Computed values

1. monoclinic CoGeO₆Te (Cm): r2SCAN+U shear modulus μ 103 GPa, E-modulus 263 GPa
2. orthorhombic ordered In₀.₄Al₀.₆P (Cmc2₁): DFT-r2SCAN shear modulus μ 43 GPa, E-modulus 110 GPa